First-principles data

Q: What does r2SCAN give for strontium indium ruthenium oxide (Sr₆InRu₂O₁₂) [C2/m]?
A: The Ru–O nearest-neighbor distance is 1.93 Å, the In–O nearest-neighbor distance is 2.11 Å and the Sr–O nearest-neighbor distance is 2.36 Å.

Task: estimate the r2SCAN result for scandium rhodium arsenide (ScRh₆As₄) [P-6m2].
Answer: Rh–As nearest-neighbor distance 2.38 Å and Sc–As nearest-neighbor distance 2.99 Å

Q: What does r2SCAN+U give for lithium cerium cobalt fluoride (Li₂CeCoF₈) [Cmmm]?
A: The Li–F nearest-neighbor distance is 1.91 Å, the Co–F nearest-neighbor distance is 1.96 Å and the Ce–F nearest-neighbor distance is 2.10 Å.

Q: What does r2SCAN give for strontium ruthenium osmium oxide (SrRuOsO₆) [P312]?
A: The Os–O nearest-neighbor distance is 1.94 Å, the Ru–O nearest-neighbor distance is 1.96 Å and the Sr–O nearest-neighbor distance is 2.53 Å.

Q: What does r2SCAN+rVV10 give for barium tin antimonide (Ba₂SnSb₂) [Cmc2₁]?
A: The Sn–Sb nearest-neighbor distance is 2.85 Å and the Ba–Sb nearest-neighbor distance is 3.46 Å.

Task: estimate the r2SCAN result for Fe₂Ir₄GaAl intermetallic [P4/mmm].
Answer: Fe–Ir nearest-neighbor distance 2.60 Å, Ir–Al nearest-neighbor distance 2.60 Å and Ir–Ga nearest-neighbor distance 2.61 Å

Q: What does r2SCAN give for Y3Mg3Pd2Ag [P-62m]?
A: The Mg–Ag nearest-neighbor distance is 2.76 Å, the Mg–Pd nearest-neighbor distance is 2.89 Å and the Y–Pd nearest-neighbor distance is 3.03 Å.

Q: What does r2SCAN+U give for calcium lanthanum manganese oxide (CaLa₃Mn₄O₁₀) [Pc]?
A: The Mn–O nearest-neighbor distance is 1.94 Å, the Ca–O nearest-neighbor distance is 2.32 Å and the La–O nearest-neighbor distance is 2.33 Å.

Task: estimate the r2SCAN result for ScRuIn2 [Cmcm].
Answer: Sc–Ru nearest-neighbor distance 2.67 Å and Ru–In nearest-neighbor distance 2.76 Å

Task: estimate the r2SCAN result for nickel palladium phosphide (Ni₂PdP) [Cmcm].
Answer: Ni–P nearest-neighbor distance 2.22 Å and Pd–P nearest-neighbor distance 2.39 Å

Q: What does r2SCAN give for NiCo3Se4 [P-43m]?
A: The Co–Se nearest-neighbor distance is 2.36 Å and the Ni–Se nearest-neighbor distance is 2.39 Å.

Q: What does r2SCAN+rVV10 give for C₄H₆Cl₄Cu₄N₄ [P2₁/c]?
A: The C–H nearest-neighbor distance is 1.09 Å, the C–N nearest-neighbor distance is 1.34 Å, the Cu–N nearest-neighbor distance is 1.91 Å and the Cu–Cl nearest-neighbor distance is 2.26 Å.

Q: What does r2SCAN+rVV10 give for potassium strontium indium telluride (KSrInTe₃) [Cmcm]?
A: The In–Te nearest-neighbor distance is 2.75 Å, the Sr–Te nearest-neighbor distance is 3.32 Å and the K–Te nearest-neighbor distance is 3.58 Å.

Q: What does r2SCAN give for Na3Zn2SbO6 [C2/m]?
A: The Sb–O nearest-neighbor distance is 2.01 Å, the Zn–O nearest-neighbor distance is 2.14 Å and the Na–O nearest-neighbor distance is 2.34 Å.

Q: What does r2SCAN give for hafnium sulfide (Hf₂S₃) [R-3]?
A: The Hf–S nearest-neighbor distance is 2.56 Å.

Q: What does r2SCAN+rVV10 give for EuBr₃·6H₂O [P2/c]?
A: The O–H nearest-neighbor distance is 0.97 Å, the H–Br nearest-neighbor distance is 2.26 Å and the Eu–O nearest-neighbor distance is 2.39 Å.